compound	case	method	remark	result
Ge(100)-(2×1), with one H on each dimer atom, after adsorbing 6.3 O per nm²	reaction H2O(g) → O(surface) + H2(g), 1.28 nm² cell	rev-vdW-DF2//r2SCAN+rVV10	r2SCAN+rVV10 missed its lab check on metals; a rebuilt layer, which a real surface needn't reach	average reaction energy from zero to this coverage -0.19 eV
Pd(111) surface carrying 11.4 adsorbed chlorine atoms per nm², with no termination before adsorption	reaction 1/2 Cl2(g) → Cl(surface), 0.79 nm² supercell	rev-vdW-DF2//r2SCAN+rVV10	r2SCAN+rVV10 missed its lab check; a rebuilt layer, which a real surface needn't reach; its electronic state is in doubt; r2SCAN+rVV10's magnetism here may be an artefact	average reaction energy from zero to this coverage -1.25 eV; mean energy change of the reaction on going from 7.6 nm⁻² to this coverage -0.84 eV
Rh(100) surface carrying 10.5 adsorbed nitrogen atoms per nm², with no termination before adsorption	reaction NH3(g) → N(surface) + 3/2 H2(g), 1.15 nm² supercell	r2SCAN+rVV10	this method missed its lab check; a rebuilt layer, which a real surface needn't reach; its electronic state is in doubt; r2SCAN+rVV10's magnetism here may be an artefact	average reaction energy from zero to this coverage 0.80 eV
initially unpassivated ZrN(100) with bromine adsorbed to an areal density of 7.2 atoms/nm²	reaction Br(g) → Br(surface), 0.84 nm² supercell	RPBE//r2SCAN+rVV10	not checked against measurements	average reaction energy from zero to this coverage -3.01 eV
4H-SiC(000-1) with one H on each top C atom, after adsorbing 2.0 HF per nm²	reaction HF(g) → HF(surface, split or whole), 0.98 nm² supercell	rev-vdW-DF2//r2SCAN+rVV10	r2SCAN+rVV10 missed its lab check on metals; a rebuilt layer, which a real surface needn't reach; on the hexagonally stacked one of this polytype's two terraces	average reaction energy from zero to this coverage -0.79 eV; mean energy change of the reaction on going from 1.0 nm⁻² to this coverage -0.77 eV
SrO-terminated (001) face of tetragonal SrTiO3, bare to begin with, after each of 7.4 O per nm² is replaced by 2 F	reaction O(surface) + 2 HF(g) → 2 F(surface) + H2O(g), 1.21 nm² supercell	RPBE//r2SCAN+rVV10	not checked against measurements; a rebuilt layer, which a real surface needn't reach	average reaction energy from zero to this coverage -2.30 eV; mean energy change of the reaction on going from 5.0 nm⁻² to this coverage -1.85 eV
clean hexagonal La2O3(0001) surface after substitution of 1.7 O nm⁻² by 2 F each	reaction O(surface) + F2(g) → 2 F(surface) + 1/2 O2(g), 1.20 nm² supercell	r2SCAN+rVV10	not checked against measurements	average reaction energy from zero to this coverage -5.81 eV
Si(111) terminated with 1 ML H (one per top Si atom) and loaded with 5.2 HF/nm²	reaction HF(g) → HF(surface, split or whole), 1.15 nm² supercell	r2SCAN+rVV10	this method missed its lab check on metals; a rebuilt layer, which a real surface needn't reach	mean energy change of the reaction on going from 3.5 nm⁻² to this coverage -1.16 eV